Calculated properties

[harmonic transition-state theory on r2SCAN+rVV10//rev-vdW-DF2] the reaction W(CH3)6* → W(CH3)5* + CH3* on Si-terminated tetragonal WSi2(112) precovered with 14.5 Si per nm², 1.24 nm² cell (remark: the same calculation in rev-vdW-DF2 missed its lab check on clean surfaces' barriers; the search may have missed a lower arrangement of the layer; may be too fast, as any rise to the separated fragments isn't counted): log10 γ at 300 °C, γ = reaction probability per gas-surface collision = -4.3
[RPBE//rev-vdW-DF2] the reaction SiHF2* → SiHF* + F* on Si-terminated ZrSi2(021) (axes c < a < b) (remark: not checked against measurements): ΔrE for separately adsorbed species = 0.01 eV
[PW6B95-D3(BJ)//ωB97X-D3(BJ)] product complex of the gas-phase protolysis Rh(Me-amd)(CO)2 + N2H4 → Rh(NH2NH)(CO)2 + HMe-amd, singlet; HMe-amd: N,N'-dimethylacetamidine, Me-amd: N,N'-dimethylacetamidinate (remark: not checked against measurements): enthalpy at 298 K with respect to the infinitely separated reactants = -15.7 kJ/mol
[HSEsol] hexagonal gallium nitride, substitutional Cd on the Ga site complexed with substitutional Si on the Ga site, most stable configuration of each charge state (remark: not checked against measurements): (0/+) thermodynamic transition level above the valence band edge = 0.12 eV, pressure coefficient of ε(+1/0) − EV = -2 meV/GPa, d[EC − ε(+1/0)]/dP = 39 meV/GPa
[r2SCAN+rVV10] initially bare GaAs(110), after adsorbing 3.0 Cl per nm², reaction Cl(g) → Cl(surface), 1.35 nm² cell (remark: this method missed its lab check on metals; a rebuilt layer, which a real surface needn't reach): coverage-averaged reaction energy, 0 → this coverage = -3.35 eV
[RPBE ΔSCF on r2SCAN+rVV10 geometries] bare Ru(0001), surface Ru atom (bonded to 9 Ru, and to O of the adsorbate; 0.1 Å above the adsorbate-free surface's top heavy atom) beside intact adsorbed Hf(MeCp)2Me(OMe), coverage 0.63 per nm² (remark: its lab check passed, but had no case like this; partly dissociated, with a bond stretched by over 18%; at best metastable, as a reacted form is lower): Ru 3d5/2 binding energy (referenced to the Fermi level, calibrated to one measured line) = 279.82 eV, ΔBE(Ru 3d5/2) vs. the substrate peak = -0.18 eV
[harmonic transition-state theory on RPBE//rev-vdW-DF2] the reaction NH3* + F* → NH2* + HF* on Si-terminated HfSi(210) (axes b < c < a): log10 of the forward rate constant in site⁻¹ s⁻¹ at 200 °C and unit coverages = -9.8, log10 of the forward rate constant in site⁻¹ s⁻¹ at 300 °C and unit coverages = -6.0, log10 of the forward rate constant in site⁻¹ s⁻¹ at 400 °C and unit coverages = -3.4, log10 of the site-normalized backward rate constant in s⁻¹ at unit coverages, 300 °C = 10.0
[r2SCAN with a full core hole] amorphous In-Ga-Zn oxide (In:Ga:Zn = 10:1:1), O atom (neighbours In at 2.16 Å (which has 5 O), In at 2.18 Å (5 O), Zn at 2.22 Å (5 O), In at 2.29 Å (6 O); 2.15 Å from the defect) at an O vacancy (charge +2; the missing O was bonded to 2 In and 1 Zn; nearest metals Zn at 1.7 Å, In at 2.5 Å, In at 2.6 Å, In at 3.4 Å and In at 3.5 Å), 1 eV broadening, energy scale calibrated to ZnO's measured peak (remark: not checked against measurements; a learned potential made the glass): O K-edge XAS peak cross-section (1st of 3 peaks) = 1.09 Mb, O K-edge absorption cross section at the 2nd of 3 peaks = 0.61 Mb, O K-edge absorption cross section at the 3rd of 3 peaks = 0.58 Mb
[PBEsol on r2SCAN+rVV10 geometries] short-circuited Mo(110)/ZrO2(001)/Mo(110) capacitor with a polar Pca2_1 film, 8 cation planes thick, bcc Mo strained to fit the film, abrupt single-domain model, polarization counted from cubic fluorite, with 1/2 O added and 1/2 H added for each outermost cation at its top interface, polarized toward the top interface (remark: not checked against measurements): top-contact Schottky barrier for electrons minus that of the stoichiometric contact = -0.04 eV
[r2SCAN-D4//ωB97X-D3(BJ)] gas-phase reaction SiHF(CH3)2 + HF → SiHF2CH3 + CH4: enthalpy of reaction at 298 K = -156.5 kJ/mol
[DFT-r2SCAN] interstitially incorporated La in amorphous Na2Si2O5, q = +3, cell-to-cell mean (remark: a learned potential made the glass): q_Bader(La) at the starting point of migration = 2.24 e, total magnetization at the starting point of the migration path = 0.0 Bohr magnetons, nearest-neighbor distance of La in the initial state of migration = 2.37 Å, elastic strain energy of the glass network at the start of migration = 6.43 eV
[DFT-HSE06] cubic ordered ZnSe0.25S0.75 (P-43m), substitutional Si on the Zn site, ordered phase of the alloy (remark: the host's gap may be too narrow): (0/2+) thermodynamic transition level above the valence band edge = 2.15 eV, (0/2+) thermodynamic transition level below the conduction band edge = 0.89 eV
[r2SCAN+rVV10] fluorinated monoclinic HfO2(001), with 7.6 bridging F per nm², Si atom (bonded to 2 N and 2 C) of intact adsorbed SiMe2(NMe2)2, coverage 0.95 per nm² (remark: one of several forms of this termination; the surface is metastable, as it has a lower form): shortest Si-N bond distance = 1.71 Å, longest Si–N bond length = 1.85 Å, shortest Si-C bond distance = 1.86 Å, longest Si–C bond length = 1.88 Å, height above the topmost non-hydrogen atom of the adsorbate-free surface = 2.8 Å
[r2SCAN on HSE06 geometries] monoclinic zirconia, substitutional Nb on the Zr site complexed with H in an interstitial position, charge +1, spin 1/2, about C1 symmetry, nucleus: Zr with 7 O at 2.05 to 2.26 Å, 3.54 Å from the atom with the most spin (remark: not checked against measurements): quadrupole interaction constant eQV_zz/h for zirconium-91 = -21.8 MHz
[DD-r2SCAN] rutile tin dioxide (P42/mnm), substitutional Os on the Sn site, spin magnetic moments of 3 and 2 μB in charge states +1 and 0, respectively (remark: such barriers missed their lab check, and real ones can be far lower): classical electron trapping barrier from configuration-coordinate potential energy curves, defect charge +1 before capture = 0.11 eV, Marcus barrier for conduction-band electron capture by the +1 charge state = 0.11 eV, classical thermal barrier for hole capture from the 1D configuration-coordinate model, starting charge state 0 = 1.37 eV, Marcus barrier for valence-band hole capture by the 0 charge state = 1.31 eV
[ωB97M-V/SMD//B3LYP-D4] the aqueous cleavage of the Ta-O bond of TaO(OH)2-OTaO(OH)2 (a cluster model of Ta2O5) by OH⁻, no further explicit waters, etchant at 1 mol/L, hydrolysis (remark: this method missed its lab check; rough, as its top isn't a saddle; the metal has fewer neighbors than in many solids, so may react far more easily than its film; the metal may hold too few waters; with so few waters the barrier may be far off; ωB97M-V's barriers on metals are below measured ones; forms with a further bridge, which can be much lower, were left out): contribution of the gas-phase electronic energy to Δ‡G at T = 25 °C = 45.5 kJ/mol, contribution of implicit solvation to the free energy of activation at 25 °C = 16.3 kJ/mol, ZPE contribution to ΔG‡ at 25 °C = 3.2 kJ/mol, thermal enthalpy component of the free energy barrier at 25 °C = -3.6 kJ/mol, −TΔS contribution to ΔG‡ at 25 °C = 7.1 kJ/mol
[DFT-r2SCAN] cubic Al1 Mo3 (Pm-3n), Na diffusion by exchange with a vacancy, substitutional on the Mo site, paired with a Mo vacancy, chemical potentials limited by the elemental phases or spontaneous vacancy formation, competing compounds neglected (remark: this method missed its lab check; an upper bound; diffusion in real samples may be far faster): diffusion activation energy at the equilibrium vacancy concentration under Mo-rich conditions = 5.88 eV, diffusion activation energy at the equilibrium vacancy concentration under Al-rich conditions = 5.54 eV
[DFT-r2SCAN] amorphous Ga-Zn-O with Ga:Zn = 5:1, O atom (bonded to 2 Ga and 1 Zn; 1.83 Å from the defect) at interstitial H (charge +1; as a hydroxyl; nearest metals Ga at 2.3 Å, Zn at 2.4 Å, Zn at 2.8 Å, Ga at 3.0 Å and Ga at 3.3 Å) (remark: not checked against measurements; a learned potential made the glass; without the cell's charged background, about 0.2 eV higher per unit of positive charge; with the core hole its sign may differ): O 1s binding energy shift without final-state effects, relative to the O average in the defect-free film = 0.47 eV, initial-state O 1s core-level binding energy shift relative to the same atom in the defect-free structure = 0.57 eV
[DFT-r2SCAN] amorphous In-Ga-O with In:Ga = 1:5, Ga atom (bonded to 4 O at 1.86 to 1.87 Å), sample 8, generated by quenching, no defect introduced (remark: such values missed their lab check; a learned potential made the glass): nuclear quadrupole coupling constant C_Q of ⁷¹Ga = -15.4 MHz, EFG asymmetry parameter η = 0.37
[r2SCAN+rVV10//rev-vdW-DF2] reaction Cu(P(CH3)3)(Cp)* → Cu(cyclo[CCHCHCHCH])(P(CH3)3)* + H* on Al-terminated θ-CuAl2(001) precovered with 16.4 H per nm², supercell area of 1.83 nm² (remark: the same calculation in rev-vdW-DF2 missed its lab check on clean surfaces' barriers; the surface itself rearranges; the layer rearranges into a higher form than its reference, and a lower one may exist; may include a further rebuilding of the surface): activation barrier relative to the adsorbed reactant = 1.42 eV, TS energy vs. gas-phase reactant = 0.31 eV, transition-state destabilization relative to the clean surface, both energies referenced to the gas (positive = less stable) = 1.10 eV
[DFT-r2SCAN] O vacancy filled by one H in amorphous In-W-Zn oxide, In:W:Zn atomic ratio 3:1:2, charge +1, H coordinated by 2 In (1.88 Å, 1.96 Å), nearest-neighbour O of H at 2.59 Å (remark: a learned potential made the glass; this method's wavenumbers just missed their lab check): largest harmonic wavenumber of the hydrogen vibrations = 1476 1/cm, Bader atomic charge of H = -0.46 e
[DFT-r2SCAN] Si (P63/mmc), cleavage on the (0001) plane, hexagonal-diamond structure, cut between atomic planes 2.37 Å apart: bonds cut per unit area of the cleavage plane = 7.9 per nm², elastic stiffness C′_33 (x′_3 along the plane normal) = 228 GPa
[LDA on r2SCAN+rVV10 geometries] unsupported (101) nanosheet comprising 6 cationic layers of t-ZrO2 (P42/nmc), bare surfaces, dopants in the second cation plane, 1 La_Zr and 1 F_O per 45 Å² cell, indexing cell 3.6 × 3.6 × 5.2 Å (remark: the same calculation in r2SCAN+rVV10 missed its lab check): segregation energy E_seg relative to the centre of the film (negative if favourable) = -0.509 eV per La
[RPBE//rev-vdW-DF2] Si3H8 adsorbed on the Si-terminated (011) surface of MnP-type RhSi (axes b < a < c) with 12.6 Si per nm² adsorbed beforehand, supercell area of 1.58 nm² (remark: the same calculation in rev-vdW-DF2 missed its lab check on clean surfaces; the search may have missed a lower arrangement of the layer): ΔE_ads (negative for stable adsorption) = 0.34 eV